Relaxed structures from a DFT study of these cases:
- Ge on Ga's site with added H near the interface of Si3N4 on the polar faces of GaN
- Ge on Ga's site near the interface of Si3N4 on the polar faces of GaN

They can include metastable forms and reference structures, such as a clean host or a free molecule. Learned potentials proposed many of the starting structures, and made any amorphous part.

A periodic cell (Ga74GeH21N146Si50, net moment 1 μB), relaxed in HSE06:
292
Lattice="11.4786 0 0 -0.4415 11.4701 0 -0.2932 -0.2245 23.9293" pbc="T T T"
H 7.222 10.31 0.015
N 10.161 1.233 0.438
N 0.03 6.628 0.533
N 9.184 4.404 0.678
N 6.993 1.966 0.812
N 3.839 2.714 0.835
N 0.763 3.565 0.829
N 6.13 4.98 0.758
N 2.168 8.857 0.824
N 10.537 9.636 0.778
N 4.304 11.089 0.774
N 1.687 0.433 0.852
N 3.058 5.774 0.876
N 8.302 7.356 0.918
N 5.261 8.077 0.89
N 7.412 10.404 1.001
Ga 8.738 2.5 1.246
Ga 10.132 7.838 1.335
Ga 9.227 10.972 1.302
Ga 6.527 0.273 1.447
Ga 3.376 0.902 1.449
Ga 0.404 1.681 1.352
Ga 5.69 3.174 1.406
Ga 10.951 4.872 1.405
Ga 7.844 5.559 1.448
Ga 4.753 6.261 1.412
Ga 1.783 7.029 1.353
Ga 0.842 10.182 1.378
Ga 2.582 4.082 1.462
Ga 6.995 8.616 1.546
Ga 3.916 9.338 1.488
N 0.355 1.742 3.329
N 8.796 2.505 3.265
N 10.966 4.826 3.325
N 1.695 7.09 3.338
N 10.103 7.84 3.297
N 9.216 10.939 3.283
N 6.53 0.196 3.399
N 3.476 0.947 3.401
N 5.652 3.26 3.367
N 2.569 4 3.405
N 7.872 5.543 3.367
N 4.816 6.317 3.383
N 6.997 8.613 3.449
N 3.909 9.365 3.407
N 0.816 10.122 3.352
Ga 10.528 9.645 3.945
Ga 1.682 0.452 3.973
Ga 10.091 1.238 3.978
Ga 7.012 1.996 3.953
Ga 3.9 2.733 4.026
Ga 0.802 3.508 3.993
Ga 9.21 4.267 3.974
Ga 6.101 5.028 4.016
Ga 3.024 5.806 3.974
Ga -0.047 6.594 3.991
Ga 8.341 7.33 3.992
Ga 2.122 8.859 4.01
Ga 7.452 10.425 3.994
Ga 5.227 8.084 4.054
Ga 4.343 11.157 4.055
N 1.686 0.456 5.95
N 10.095 1.223 5.943
N 7.008 1.985 5.927
N 0.809 3.507 5.949
N 9.214 4.273 5.927
N 3.022 5.805 5.942
N -0.056 6.57 5.932
N 8.325 7.337 5.928
N 10.524 9.64 5.901
N 7.452 10.411 5.947
N 3.901 2.74 5.977
N 6.113 5.03 5.959
N 5.223 8.097 5.99
N 2.129 8.873 5.96
N 4.344 11.158 6
Ga 10.096 7.855 6.521
Ga 6.563 0.206 6.597
Ga 3.444 0.962 6.619
Ga 0.38 1.73 6.618
Ga 8.764 2.489 6.581
Ga 5.673 3.241 6.589
Ga 2.577 4.024 6.595
Ga 10.98 4.787 6.583
Ga 7.882 5.55 6.557
Ga 4.783 6.3 6.597
Ga 1.711 7.084 6.586
Ga 7.002 8.624 6.571
Ga 3.89 9.371 6.612
Ga 0.801 10.147 6.58
Ga 9.217 10.907 6.569
N 10.102 7.875 8.449
N 8.766 2.486 8.535
N 5.669 3.235 8.54
N 10.993 4.793 8.536
N 7.881 5.564 8.496
N 4.788 6.293 8.544
N 1.713 7.095 8.531
N 6.999 8.631 8.518
N 9.248 10.883 8.538
N 6.563 0.189 8.561
N 3.441 0.958 8.576
N 0.391 1.728 8.593
N 2.579 4.024 8.554
N 3.878 9.361 8.554
N 0.766 10.138 8.565
Ga 9.207 4.298 9.125
Ga -0.056 6.603 9.133
Ga 8.335 7.354 9.117
Ga 5.232 8.087 9.143
Ga 10.096 1.222 9.202
Ga 6.997 1.98 9.189
Ga 3.896 2.752 9.213
Ga 0.835 3.519 9.238
Ga 6.128 5.02 9.156
Ga 3.013 5.806 9.2
Ga 2.12 8.862 9.236
Ga 7.457 10.393 9.205
Ga 4.326 11.142 9.18
Ga 1.699 0.442 9.291
Ge 10.522 9.615 9.272
N 9.203 4.352 11.049
N 8.367 7.398 11.032
N 10.062 1.255 11.136
N 6.149 4.999 11.105
N 3.004 5.822 11.146
N -0.067 6.665 11.054
N 5.256 8.058 11.079
N 4.293 11.101 11.115
N 6.997 1.973 11.155
N 3.903 2.776 11.167
N 0.831 3.546 11.23
N 2.14 8.862 11.191
N 7.453 10.412 11.172
N 1.735 0.445 11.263
Ga 10.963 4.89 11.648
N 10.577 9.824 11.644
Ga 6.488 0.167 11.722
Ga 8.778 2.577 11.698
Ga 7.883 5.64 11.713
Ga 4.802 6.261 11.707
Ga 7.014 8.599 11.71
Ga 0.358 1.723 11.841
Ga 5.674 3.232 11.773
Ga 1.67 7.076 11.82
Ga 10.105 7.953 11.767
Ga 3.936 9.289 11.751
Ga 3.505 0.981 11.853
Ga 2.606 4.068 11.921
Ga 9.134 11.039 11.958
Ga 0.951 10.143 12.094
H 3.769 1.132 13.442
H 0.222 1.54 13.386
N 6.113 0.023 13.557
N 8.946 2.948 13.554
N 10.807 5.188 13.585
N 8.079 5.759 13.631
N 5.016 6.094 13.603
N 6.989 8.264 13.597
N 1.398 7.144 13.746
N 9.989 7.775 13.658
N 4.068 8.67 13.746
N 2.949 4.278 13.802
N 5.576 3.136 13.869
N 9.016 0.022 13.977
H -0.01 4.516 13.999
N 1.623 9.83 14.003
H 6.545 3.389 14.092
Si 9.161 4.568 14.076
H 4.271 9.603 14.131
Si 8.399 7.395 14.162
Si 5.5 7.6 14.196
Si -0.216 6.822 14.277
Si 4.553 4.644 14.36
H 0.46 2.651 14.472
Si 2.396 8.335 14.497
H 9.317 10.99 14.513
Si 5.596 1.345 14.585
Si 6.953 11.199 14.644
Si 8.831 1.731 14.734
N 0.561 3.394 15.165
N 7.247 1.392 15.304
Si 2.181 3.91 15.275
Si 0.912 10.597 15.279
N 1.524 0.805 15.521
N 9.216 4.324 15.743
N 10.684 10.643 15.688
N 3.374 2.74 15.847
N 4.657 0.464 15.908
N 10.104 1.839 15.921
N 5.695 7.645 15.908
N 8.464 7.844 15.868
N 6.586 10.175 15.933
N -0.386 6.776 16.025
N 4.703 4.83 16.092
Si 10.623 3.461 16.177
N 2.81 8.033 16.184
Si -0.097 0.802 16.289
Si 3.026 1.179 16.285
H 9.048 5.109 16.357
N 1.952 5.251 16.41
Si 7.037 8.586 16.441
Si 9.807 7.575 16.902
Si 4.383 7.925 16.908
N 1.294 10.027 16.917
Si 5.27 10.865 16.923
Si 4.536 3.339 16.986
H 6.409 2.044 17.065
Si 3.447 5.393 17.208
Si 0.496 5.745 17.163
Si -0.36 10.195 17.308
N 4.249 9.574 17.53
N 11.072 4.21 17.62
Si 2.517 9.158 17.608
N 5.687 2.35 17.722
H 6.814 6.048 17.845
N 2.593 1.357 17.929
N 10.304 8.909 17.941
N -0.143 0.312 18.01
N 9.404 6.427 18.097
N 4.071 6.694 18.107
N 6.846 0.118 18.178
N 3.503 4.002 18.207
N 7.083 8.767 18.155
H 2.043 0.617 18.337
N 0.608 6.743 18.595
H 8.742 2.142 18.681
Si 7.933 5.989 18.801
Si 2.679 2.728 18.942
Si 7.368 10.359 18.879
N 9.652 2.206 19.127
Si 10.065 3.888 19.055
Si 5.903 1.275 19.154
N 8.359 4.424 19.343
N 2.117 8.839 19.341
Si 10.366 0.682 19.423
Si 10.572 6.51 19.38
N 8.979 10.669 19.5
Si 10.11 9.294 19.64
Si 6.504 8.122 19.718
Si 4.281 6.273 19.826
Si 1.608 7.261 19.942
N 4.981 -0.072 19.955
N 1.307 3.028 19.969
N 3.822 2.287 20.121
N 10.935 4.975 20.081
N 5.431 4.899 20.18
N 7.5 6.857 20.25
N 2.569 5.857 20.274
N 9.899 7.771 20.322
N 4.899 7.922 20.274
N 6.642 9.75 20.317
N 6.401 2.476 20.365
Si 7.112 4.043 20.438
N 2.143 0.315 20.504
Si 1.131 4.655 20.612
N -0.022 9.886 20.587
Si 1.723 10.059 20.576
Si 3.776 0.727 20.8
Si 4.9 3.359 20.758
Si 4.786 9.737 20.801
N 10.995 0.932 21.138
Si 1.136 1.597 21.051
H -0.379 10.7 21.101
Si 8.693 7.37 21.469
H 0.154 8.218 21.5
N 0.699 7.359 21.551
N 3.144 9.885 21.67
Si 7.267 10.089 21.913
N 8.374 0.276 22.149
N 7.365 4.299 22.174
N 0.777 4.826 22.321
N 8.202 8.739 22.322
N 4.519 3.629 22.413
N 9.545 6.022 22.359
N 5.535 10.146 22.4
H 7.57 0.82 22.477
N 4.076 0.935 22.474
Si 9.81 1.255 22.501
N 1.678 2.299 22.535
N 10.124 3.03 22.52
H 5.49 6.114 22.561
Si -0.168 6.229 22.639
Si 8.971 4.392 22.833
Si 5.786 4.717 22.936
Si 3.428 2.402 23.043
Si 0.381 3.348 23.037
Si 4.056 10.826 22.954
H 1.934 8.635 23.734
H 10.173 9.395 23.688
H 7.956 7.288 23.839
H 5.003 7.904 23.801

A periodic cell (Ga74GeH21N146Si50, charge -1), relaxed in HSE06:
292
Lattice="11.4786 0 0 -0.4415 11.4701 0 -0.2932 -0.2245 23.9293" pbc="T T T"
H 7.209 10.319 0.005
N 10.161 1.232 0.432
N 0.03 6.625 0.527
N 9.183 4.401 0.672
N 1.688 0.432 0.837
N 6.991 1.966 0.801
N 3.838 2.713 0.831
N 0.763 3.563 0.823
N 6.129 4.978 0.753
N 2.168 8.856 0.812
N 10.536 9.634 0.764
N 4.303 11.088 0.77
N 3.059 5.771 0.862
N 8.299 7.353 0.907
N 5.257 8.075 0.878
N 7.409 10.406 0.989
Ga 8.735 2.499 1.245
Ga 0.405 1.678 1.347
Ga 1.786 7.027 1.344
Ga 10.13 7.837 1.325
Ga 9.225 10.97 1.294
Ga 6.525 0.275 1.446
Ga 3.374 0.9 1.446
Ga 5.689 3.172 1.405
Ga 10.95 4.868 1.401
Ga 7.843 5.557 1.442
Ga 4.752 6.259 1.41
Ga 0.842 10.181 1.368
Ga 2.582 4.082 1.459
Ga 6.991 8.615 1.532
Ga 3.915 9.337 1.483
N 0.355 1.742 3.318
N 8.793 2.507 3.256
N 10.965 4.823 3.315
N 1.699 7.089 3.322
N 10.102 7.838 3.281
N 0.818 10.122 3.335
N 9.213 10.941 3.268
N 6.528 0.199 3.392
N 3.475 0.948 3.393
N 5.651 3.261 3.363
N 2.569 4.002 3.399
N 7.87 5.541 3.356
N 4.815 6.318 3.377
N 6.992 8.615 3.431
N 3.91 9.366 3.398
Ga 10.528 9.646 3.933
Ga 1.681 0.451 3.97
Ga 10.091 1.239 3.971
Ga 7.011 1.997 3.956
Ga 3.899 2.733 4.026
Ga 0.801 3.507 3.992
Ga 9.209 4.268 3.973
Ga 6.1 5.029 4.017
Ga 3.023 5.808 3.977
Ga -0.044 6.592 3.977
Ga 8.335 7.331 3.978
Ga 2.122 8.859 4.004
Ga 7.449 10.425 3.986
Ga 5.227 8.086 4.053
Ga 4.341 11.157 4.055
N 1.686 0.461 5.935
N 10.095 1.23 5.924
N 7.008 1.987 5.923
N 0.809 3.51 5.944
N 9.214 4.277 5.922
N 3.022 5.809 5.938
N -0.047 6.565 5.905
N 8.313 7.337 5.902
N 2.131 8.873 5.944
N 10.523 9.641 5.874
N 7.446 10.411 5.928
N 3.901 2.742 5.973
N 6.111 5.033 5.955
N 5.222 8.101 5.985
N 4.342 11.16 5.995
Ga 10.093 7.848 6.489
Ga 6.565 0.205 6.6
Ga 3.441 0.963 6.621
Ga 0.379 1.73 6.615
Ga 8.767 2.491 6.58
Ga 5.673 3.244 6.591
Ga 2.576 4.028 6.596
Ga 10.981 4.794 6.583
Ga 7.883 5.558 6.56
Ga 4.782 6.305 6.6
Ga 1.707 7.09 6.587
Ga 7.005 8.627 6.572
Ga 3.886 9.373 6.616
Ga 0.798 10.148 6.578
Ga 9.216 10.908 6.559
N 10.091 7.838 8.377
N 8.768 2.493 8.529
N 5.669 3.242 8.539
N 10.995 4.8 8.532
N 7.88 5.571 8.495
N 4.787 6.302 8.544
N 1.711 7.105 8.529
N 7.003 8.636 8.515
N 0.775 10.141 8.526
N 9.235 10.894 8.491
N 6.563 0.194 8.559
N 3.441 0.965 8.574
N 0.392 1.732 8.584
N 2.58 4.033 8.55
N 3.878 9.365 8.556
Ga 9.21 4.304 9.124
Ga -0.07 6.625 9.132
Ga 8.355 7.366 9.119
Ga 5.238 8.098 9.146
Ga 10.095 1.204 9.189
Ga 7.001 1.984 9.187
Ga 3.895 2.758 9.211
Ga 0.833 3.524 9.234
Ga 6.13 5.029 9.156
Ga 3.007 5.82 9.202
Ga 2.103 8.884 9.239
Ga 7.479 10.403 9.204
Ga 4.328 11.148 9.18
Ga 1.69 0.426 9.282
Ge 10.501 9.56 9.3
N 9.206 4.364 11.047
N 8.392 7.428 11.039
N 10.069 1.27 11.122
N 6.157 5.018 11.102
N 3.004 5.843 11.148
N -0.075 6.71 11.057
N 5.26 8.075 11.083
N 4.305 11.114 11.116
N 7.001 1.985 11.153
N 3.908 2.795 11.165
N 0.83 3.572 11.219
N 2.128 8.896 11.203
N 7.477 10.428 11.177
N 1.746 0.466 11.257
Ga 10.963 4.928 11.639
Ga 6.507 0.172 11.724
Ga 8.788 2.584 11.695
Ga 7.9 5.666 11.71
Ga 4.805 6.275 11.705
Ga 7.03 8.614 11.713
Ga 3.513 0.995 11.839
Ga 0.362 1.738 11.826
Ga 5.682 3.249 11.767
Ga 1.661 7.106 11.82
Ga 10.138 8.09 11.794
Ga 3.93 9.301 11.752
Ga 2.601 4.086 11.914
Ga 9.175 11.053 11.986
N 10.587 9.905 12.189
Ga 0.934 10.183 12.155
H 3.804 1.156 13.44
H 0.233 1.585 13.374
N 6.109 0.023 13.558
N 8.941 2.937 13.558
N 10.816 5.159 13.584
N 8.052 5.728 13.636
N 5.008 6.091 13.603
N 6.994 8.248 13.6
N 9.975 7.687 13.675
N 2.943 4.273 13.804
N 1.399 7.151 13.756
N 4.079 8.659 13.753
N 5.571 3.143 13.862
N 8.989 0.05 14.009
H -0.01 4.471 13.976
N 1.7 9.848 14.05
H 6.538 3.394 14.092
Si 9.159 4.556 14.07
H 4.277 9.595 14.134
Si 8.395 7.362 14.166
Si 5.503 7.594 14.194
Si -0.213 6.795 14.281
Si 4.549 4.641 14.354
H 0.462 2.64 14.482
Si 2.41 8.333 14.508
H 9.305 10.992 14.484
Si 5.57 1.345 14.573
Si 8.813 1.731 14.749
Si 6.94 11.213 14.658
N 0.565 3.377 15.183
N 7.216 1.406 15.318
Si 2.181 3.901 15.277
Si 0.916 10.587 15.29
N 1.514 0.799 15.53
N 9.22 4.32 15.742
N 10.687 10.628 15.705
N 3.375 2.729 15.848
N 4.646 0.453 15.913
N 10.092 1.835 15.938
N 5.696 7.637 15.911
N 8.459 7.827 15.877
N 6.578 10.171 15.936
N -0.379 6.76 16.037
N 4.701 4.821 16.09
Si 10.622 3.453 16.182
N 2.814 8.016 16.202
Si -0.108 0.791 16.289
Si 3.018 1.169 16.287
H 9.05 5.108 16.351
N 1.953 5.238 16.418
Si 7.037 8.58 16.437
Si 9.81 7.566 16.899
Si 4.388 7.917 16.915
N 1.3 10.029 16.939
Si 5.263 10.858 16.921
Si 4.536 3.33 16.983
H 6.397 2.027 17.053
Si 3.451 5.386 17.207
Si 0.498 5.735 17.169
Si -0.355 10.189 17.32
N 4.253 9.565 17.542
N 11.069 4.202 17.628
Si 2.521 9.148 17.613
N 5.687 2.342 17.722
H 6.815 6.044 17.846
N 2.59 1.351 17.934
N 10.309 8.898 17.947
N -0.146 0.307 18.02
N 9.406 6.423 18.102
N 4.08 6.682 18.114
N 6.848 0.111 18.179
N 3.507 3.994 18.209
N 7.082 8.761 18.156
H 2.025 0.618 18.332
N 0.612 6.73 18.605
H 8.751 2.133 18.66
Si 7.934 5.985 18.8
Si 2.677 2.723 18.94
Si 7.368 10.351 18.878
Si 5.908 1.268 19.149
N 9.644 2.199 19.138
Si 10.063 3.88 19.058
N 8.356 4.419 19.343
N 2.121 8.828 19.35
Si 10.363 0.675 19.426
Si 10.572 6.504 19.383
N 8.977 10.66 19.507
Si 10.11 9.286 19.641
Si 6.503 8.117 19.717
Si 4.282 6.266 19.828
Si 1.61 7.252 19.947
N 4.981 -0.074 19.955
N 1.302 3.022 19.966
N 3.811 2.287 20.129
N 10.93 4.968 20.086
N 5.432 4.894 20.183
N 7.5 6.853 20.25
N 2.572 5.849 20.28
N 9.902 7.764 20.327
N 4.9 7.915 20.279
N 6.639 9.746 20.317
N 6.397 2.47 20.364
Si 7.11 4.036 20.435
N 2.142 0.308 20.507
Si 1.128 4.648 20.611
N -0.022 9.879 20.591
Si 1.723 10.052 20.578
Si 3.775 0.724 20.798
Si 4.898 3.354 20.756
Si 4.786 9.733 20.8
Si 1.135 1.592 21.049
N 10.995 0.925 21.141
H -0.378 10.695 21.102
Si 8.692 7.364 21.467
H 0.157 8.214 21.503
N 0.701 7.354 21.556
N 3.146 9.88 21.672
Si 7.267 10.085 21.91
N 8.373 0.273 22.147
N 7.364 4.292 22.171
N 0.776 4.822 22.319
N 8.201 8.735 22.319
N 4.519 3.625 22.412
N 9.543 6.017 22.358
N 5.535 10.144 22.399
H 7.571 0.814 22.484
N 4.077 0.932 22.472
Si 9.81 1.252 22.499
N 1.678 2.296 22.532
N 10.123 3.026 22.516
H 5.492 6.11 22.556
Si -0.168 6.224 22.637
Si 8.97 4.387 22.83
Si 5.786 4.713 22.933
Si 3.428 2.399 23.04
Si 0.381 3.344 23.034
Si 4.057 10.824 22.952
H 1.938 8.633 23.722
H 10.171 9.394 23.675
H 7.953 7.284 23.828
H 4.994 7.899 23.79

A periodic cell (Ga74GeH22N146Si50, charge +2), relaxed in r2SCAN:
293
Lattice="11.4786 0 0 -0.4415 11.4701 0 -0.2932 -0.2245 23.9293" pbc="T T T"
H 7.23 10.292 0.02
N 10.151 1.231 0.427
N 0.031 6.635 0.547
N 9.18 4.407 0.688
N 10.518 9.63 0.742
N 6.984 1.968 0.799
N 3.842 2.732 0.826
N 0.754 3.591 0.828
N 6.129 4.987 0.76
N 2.182 8.843 0.791
N 4.314 11.083 0.772
N 3.059 5.775 0.865
N 8.294 7.356 0.923
N 5.264 8.079 0.892
N 7.416 10.4 1.007
N 1.675 0.45 1.246
Ga 8.722 2.512 1.243
Ga 0.32 1.762 1.334
Ga 10.12 7.829 1.335
Ga 0.818 10.091 1.322
Ga 9.223 10.975 1.3
Ga 6.543 0.273 1.446
Ga 3.483 0.934 1.422
Ga 5.698 3.189 1.404
Ga 10.939 4.895 1.418
Ga 4.754 6.262 1.41
Ga 1.782 7.017 1.361
Ga 2.579 4.09 1.461
Ga 7.84 5.562 1.456
Ga 3.922 9.333 1.484
Ga 6.995 8.613 1.56
N 0.296 1.79 3.34
N 8.78 2.507 3.27
N 10.958 4.841 3.342
N 10.092 7.841 3.305
N 0.793 10.05 3.338
N 9.218 10.938 3.29
N 6.535 0.193 3.403
Ga 1.668 0.447 3.367
N 3.518 0.958 3.408
N 5.647 3.265 3.367
N 2.563 3.996 3.406
N 7.868 5.549 3.381
N 4.81 6.316 3.385
N 1.69 7.08 3.351
N 3.903 9.362 3.406
N 6.997 8.612 3.468
Ga 10.061 1.237 3.993
Ga 7 1.999 3.955
Ga 3.9 2.746 4.031
Ga 0.796 3.531 4.002
Ga 9.202 4.268 3.979
Ga 6.098 5.031 4.018
Ga 3.024 5.8 3.979
Ga -0.06 6.606 4.011
Ga 8.341 7.329 4.013
Ga 2.129 8.843 4.016
Ga 10.508 9.635 3.957
Ga 7.453 10.424 4.003
Ga 5.224 8.078 4.056
Ga 4.352 11.145 4.056
N 6.995 1.985 5.933
N 9.209 4.272 5.937
N 3.021 5.794 5.948
N 10.508 9.634 5.926
N 10.065 1.218 5.963
N 3.908 2.757 5.981
N 0.802 3.533 5.956
N 6.113 5.036 5.962
N -0.074 6.592 5.971
N 8.337 7.341 5.965
N 5.22 8.094 5.993
N 2.136 8.853 5.97
N 7.463 10.409 5.966
N 4.364 11.144 6
N 1.685 0.447 6.281
Ga 6.577 0.205 6.606
Ga 3.555 0.99 6.621
Ga 0.295 1.809 6.617
Ga 8.737 2.499 6.593
Ga 5.68 3.256 6.601
Ga 2.575 4.021 6.617
Ga 10.963 4.803 6.596
Ga 7.877 5.548 6.566
Ga 4.781 6.296 6.603
Ga 1.716 7.061 6.598
Ga 10.085 7.868 6.59
Ga 6.994 8.62 6.578
Ga 3.896 9.365 6.623
Ga 0.779 10.045 6.587
Ga 9.215 10.904 6.603
H 1.687 0.468 7.301
N 8.758 2.482 8.545
N 5.665 3.232 8.55
N 10.984 4.799 8.547
N 7.885 5.565 8.503
N 4.786 6.284 8.549
N 1.716 7.082 8.539
N 6.989 8.625 8.522
N 6.558 0.187 8.567
N 3.447 0.955 8.598
N 0.379 1.734 8.616
N 2.573 4.01 8.57
N 10.116 7.957 8.579
N 3.875 9.358 8.559
N 0.754 10.119 8.632
N 9.257 10.866 8.601
Ga 9.201 4.296 9.142
Ga 8.307 7.347 9.137
Ga 10.089 1.241 9.227
Ga 6.988 1.976 9.206
Ga 3.898 2.748 9.242
Ga 6.126 5.014 9.171
Ga 3.018 5.79 9.213
Ga -0.04 6.589 9.158
Ga 5.222 8.075 9.152
Ga 7.426 10.381 9.212
Ga 4.322 11.134 9.203
Ga 0.831 3.522 9.268
Ga 2.141 8.833 9.251
Ge 10.539 9.669 9.297
Ga 1.706 0.459 9.375
N 8.338 7.368 11.039
N 9.197 4.335 11.058
N 6.139 4.976 11.116
N -0.057 6.624 11.064
N 5.242 8.04 11.08
N 4.271 11.086 11.13
N 10.058 1.234 11.154
N 6.99 1.956 11.165
N 3.893 2.747 11.189
N 3.005 5.793 11.151
N 2.149 8.82 11.191
N 10.54 9.719 11.239
N 7.421 10.387 11.165
N 1.705 0.418 11.307
N 0.826 3.519 11.258
Ga 6.468 0.156 11.735
Ga 8.764 2.566 11.716
Ga 10.957 4.857 11.676
Ga 7.864 5.612 11.733
Ga 4.796 6.244 11.72
Ga 10.082 7.862 11.735
Ga 6.99 8.577 11.717
Ga 5.665 3.211 11.798
Ga 1.68 7.034 11.836
Ga 3.939 9.275 11.777
Ga 3.493 0.961 11.903
Ga 0.338 1.716 11.892
Ga 2.606 4.046 11.948
Ga 9.095 11.009 11.896
Ga 0.958 10.088 12.04
H 0.192 1.5 13.419
H 3.706 1.096 13.47
N 6.108 0 13.562
N 8.95 2.951 13.558
N 10.794 5.203 13.596
N 8.091 5.78 13.638
N 5.02 6.096 13.608
N 10.004 7.835 13.623
N 6.985 8.282 13.598
N 1.405 7.12 13.745
N 2.959 4.274 13.809
N 4.062 8.678 13.75
N 9.039 -0.024 13.928
N 5.587 3.125 13.879
H -0.012 4.54 14.023
N 1.56 9.804 13.956
H 6.56 3.379 14.096
Si 9.153 4.574 14.098
H 4.266 9.612 14.143
Si 8.405 7.425 14.156
Si 5.5 7.603 14.207
Si -0.215 6.839 14.274
Si 4.564 4.644 14.372
H 0.454 2.657 14.464
Si 2.388 8.325 14.492
H 9.337 10.956 14.491
Si 5.625 1.328 14.608
Si 6.97 11.16 14.626
Si 8.849 1.712 14.721
N 0.555 3.403 15.155
N 7.279 1.36 15.292
Si 2.181 3.902 15.279
Si 0.897 10.596 15.255
N 1.53 0.802 15.505
N 10.673 10.641 15.675
N 9.206 4.321 15.76
N 4.668 0.456 15.912
N 10.109 1.832 15.91
N 3.375 2.734 15.855
N 5.699 7.64 15.913
N 8.477 7.858 15.857
N 6.596 10.163 15.932
N -0.384 6.787 16.017
N 4.718 4.827 16.098
Si 10.62 3.457 16.183
N 2.81 8.037 16.173
Si -0.093 0.8 16.286
Si 3.028 1.172 16.285
H 9.041 5.106 16.378
N 1.96 5.253 16.402
Si 7.044 8.579 16.449
Si 9.809 7.58 16.904
Si 4.381 7.92 16.909
N 1.292 10.019 16.89
Si 5.278 10.856 16.927
Si 4.545 3.336 16.992
H 6.439 2.064 17.081
Si 3.453 5.387 17.211
Si 0.507 5.748 17.158
Si -0.361 10.189 17.297
N 4.252 9.571 17.535
N 11.082 4.205 17.621
Si 2.515 9.164 17.605
N 5.703 2.356 17.73
H 6.811 6.039 17.846
N 2.596 1.344 17.933
N 10.307 8.909 17.943
N -0.137 0.308 18.004
N 9.4 6.427 18.091
N 4.067 6.693 18.108
N 6.861 0.111 18.177
N 3.5 3.995 18.207
N 7.093 8.756 18.158
H 2.043 0.605 18.341
H 8.747 2.135 18.647
N 0.609 6.743 18.592
Si 7.93 5.984 18.8
Si 2.673 2.723 18.941
Si 7.38 10.35 18.882
N 9.646 2.198 19.119
Si 10.066 3.88 19.057
Si 5.926 1.264 19.157
N 8.36 4.419 19.342
N 2.112 8.846 19.338
Si 10.363 0.676 19.411
Si 10.57 6.505 19.374
N 8.985 10.663 19.506
Si 10.116 9.289 19.647
Si 6.508 8.115 19.722
Si 4.281 6.272 19.829
Si 1.611 7.264 19.942
N 4.984 -0.072 19.961
N 1.302 3.021 19.977
N 3.807 2.295 20.135
N 10.932 4.972 20.083
N 5.434 4.898 20.172
N 2.569 5.855 20.276
N 7.504 6.854 20.257
N 9.907 7.763 20.322
N 4.899 7.918 20.278
N 6.646 9.745 20.32
N 6.402 2.467 20.377
Si 7.118 4.032 20.438
N 2.142 0.312 20.514
Si 1.132 4.654 20.609
N -0.024 9.882 20.605
Si 1.72 10.056 20.582
Si 3.776 0.733 20.797
Si 4.898 3.364 20.75
Si 4.789 9.724 20.8
N 10.986 0.931 21.133
Si 1.127 1.59 21.051
H -0.386 10.698 21.113
Si 8.7 7.371 21.472
H 0.167 8.23 21.526
N 0.712 7.368 21.571
N 3.142 9.87 21.68
Si 7.269 10.091 21.913
N 8.358 0.288 22.137
N 7.362 4.301 22.179
N 0.785 4.827 22.323
N 8.222 8.75 22.33
N 4.515 3.64 22.41
N 9.551 6.026 22.371
N 5.541 10.137 22.409
H 7.549 0.833 22.458
N 4.066 0.931 22.484
Si 9.793 1.266 22.467
N 10.115 3.036 22.518
N 1.655 2.265 22.564
H 5.491 6.13 22.566
Si -0.158 6.236 22.641
Si 8.965 4.401 22.834
Si 5.785 4.73 22.933
Si 4.064 10.818 22.944
Si 3.43 2.414 23.03
Si 0.372 3.355 23.03
H 1.967 8.581 23.699
H 10.095 9.362 23.654
H 7.942 7.288 23.841
H 5.014 7.908 23.801
